Computed values

Formula; Space group; System; Method; Remark; Atomic p spin population ρp (PAW sphere) [electrons]
monoclinic HfO2; P2_1/c; niobium–silicon defect pair (NbHf–SiHf), charge -2, spin 1/2, about C1 symmetry, nucleus: O with 3 Hf at 2.07 to 2.15 Å, 6.22 Å from the atom with the most spin; HSE06 hybrid DFT; may be spin-contaminated; -0.017
monoclinic ZrO2; -; manganese atom occupying a zirconium lattice site (MnZr), charge -1, spin 2, about C1 symmetry, nucleus: O with 3 Zr at 2.09 to 2.19 Å and 1 Mn at 2.28 Å, 2.28 Å from the atom with the most spin; HSE06 hybrid DFT; -; 0.028
antiferrodistortive TiSrO3; -; vanadium atom occupying a titanium lattice site, charge -1, spin 1, about C1 symmetry, nucleus: O with 1 Ti at 1.84 Å, 1 V at 2.03 Å and 2 Sr at 2.67 to 2.69 Å, 2.03 Å from the atom with the most spin; HSE06 hybrid DFT; some of the distortion may be the host's own; -0.003
β-Ga2O3; C2/m; Li on Ga's site next to N on O's site, charge +2, spin 1/2, on the Ga site with 4 O at a mean 1.84 Å and the O site with 3 Ga at a mean 1.87 Å, about C1 symmetry, nucleus: N with 2 O at 1.33 to 1.34 Å, 1 Ga at 2.06 Å and 1 Li at 2.15 Å, part of the defect and with the most spin; HSE06 hybrid DFT; -; 0.414
AlN; -; beryllium–magnesium defect pair (BeAl–MgAl), charge -1, spin 1/2, about Cs symmetry, nucleus: Be with 4 N at 1.79 to 1.85 Å, part of the defect, 1.83 Å from the atom with the most spin; HSE06 hybrid DFT; -; -0.003
c-BN; -; iron atom occupying a boron lattice site (FeB), charge -1, spin 2, about D2d symmetry, nucleus: N with 4 B at 1.56 to 1.59 Å, 3.0 Å from the atom with the most spin, mean of 8 alike; HSE06 hybrid DFT; -; 0.003
HfZrO4; Pc; C on O's site next to La on Zr's site, polar orthorhombic phase, Hf and Zr in alternate (001) planes, charge 0, spin 1/2, on the O site with 1 Hf and 2 Zr at a mean 2.11 Å, about C1 symmetry, nucleus: O with 2 Hf at 2.05 to 2.15 Å and 1 Zr at 2.14 Å, 2.86 Å from the atom with the most spin; HSE06 hybrid DFT; -; 0.014
cubic Y2O3; Ia-3; zirconium–oxygen defect pair (Zr_Y–O_i), charge 0, spin 1/2, on the Y site with 6 O at a mean 2.28 Å, about C1 symmetry, nucleus: O with 1 O at 2.17 Å, 1 Zr at 2.20 Å and 3 Y at 2.27 to 2.48 Å, 2.17 Å from the atom with the most spin; HSE06 hybrid DFT; this charge is never the stable one; 0.296
alpha-Al2O3; -; iridium atom occupying an aluminum lattice site (IrAl), charge +2, spin 1, about C1 symmetry, nucleus: O with 3 Al at 1.88 to 2.04 Å and 1 Ir at 1.93 Å, 1.93 Å from the atom with the most spin; HSE06 hybrid DFT; -; 0.099
α-quartz SiO2; P3221; C on O's site next to interstitial Na, charge 0, spin 1/2, about C1 symmetry, nucleus: O with 2 Si at 1.61 to 1.62 Å, 2.8 Å from the atom with the most spin; HSE06 hybrid DFT; -; 0.017
rutile TiO2; -; palladium atom occupying a titanium lattice site (PdTi), charge +2, spin 1, about Cs symmetry, nucleus: O with 1 Pd at 1.94 Å and 2 Ti at 2.14 to 2.18 Å, with the most spin, mean of 2 alike; HSE06 hybrid DFT; a lower, rearranged state exists; 0.684
3C-SiC; -; carbon–nitrogen defect pair (CSi–NC), 3C polytype, charge 0, spin 1/2, about C3v symmetry, nucleus: N with 3 Si at 1.77 Å, part of the defect, 2.72 Å from the atom with the most spin; HSE06 hybrid DFT; -; 0.006
HfSiO4; I4_1/amd; phosphorus–yttrium defect pair (PSi–YHf), charge -1, spin 1/2, about C1 symmetry, nucleus: O with 1 P at 1.68 Å and 2 Hf at 2.11 to 2.18 Å, 1.68 Å from the atom with the most spin; HSE06 hybrid DFT; this charge is never the stable one; 0.119
diamond (C); -; nitrogen–sulfur defect pair (NC–SC), charge +2, spin 1/2, about C3v symmetry, nucleus: N with 3 C at 1.49 Å and 1 S at 1.98 Å, part of the defect and with the most spin; HSE06 hybrid DFT; -; 0.353
rutile SnO2; P42/mnm; Sb on Sn's site next to Zn on Sn's site, charge +1, spin 1, about C1 symmetry, nucleus: O with 2 Sn at 2.17 to 2.18 Å and 1 Zn at 2.22 Å, 2.9 Å from the atom with the most spin; HSE06 hybrid DFT; -; 0.731
GaN; -; beryllium–iron defect pair (BeGa–FeGa), charge 0, spin 3, about C1 symmetry, nucleus: Be with 3 N at 1.71 to 1.72 Å, part of the defect, 3.16 Å from the atom with the most spin; HSE06 hybrid DFT; "a state with opposed spins is lower; not HSE06's ground state"; 0.004
argutite (GeO2); -; aluminum–nitrogen defect pair (AlGe–NO), charge +1, spin 1/2, about C1 symmetry, nucleus: O with 1 N at 1.42 Å, 1 Al at 1.97 Å and 1 Ge at 2.03 Å, 1.42 Å from the atom with the most spin; HSE06 hybrid DFT; this charge is never the stable one; 0.044
InGaZnO4; P2/m; Sn on Ga's site next to Zn on Ga's site, Ga and Zn ordered in rows, charge +1, spin 1/2, about C1 symmetry, nucleus: O with 2 Ga at 1.90 to 2.15 Å and 2 Zn at 1.97 to 2.02 Å, 2.65 Å from the atom with the most spin; HSE06 hybrid DFT; -; 0.048
ZnO; -; copper–gallium defect pair (CuZn–GaZn), charge +1, spin 1/2, about C1 symmetry, nucleus: O with 1 Cu at 1.92 Å and 3 Zn at 1.95 to 2.00 Å, 1.92 Å from the atom with the most spin; HSE06 hybrid DFT; -; 0.043
β-Si3N4; -; silver atom occupying a silicon lattice site (AgSi), charge +1, spin 2, about Cs symmetry, nucleus: N with 2 Si at 1.71 Å and 1 Ag at 2.05 Å, 3.08 Å from the atom with the most spin; HSE06 hybrid DFT; the ground state is unsure; 0.377